Simulation summary

We ran N12 on Sc4CuRuAg4 intermetallic (Cmmm) (remark: doubtful: the cell and its end members may not have kept one structure) and found that its Sc2RuAg2–Sc2CuAg2 mixing energy (I4/mmm endmembers as reference) is 3.442 meV per atom.